First-principles data

crystal, space group, functional, mean mass of the heavier carrier in HSE06 [mₑ]
TlDySe2, "R-3m, rhombohedral", hybrid DFT (HSE06), 0.66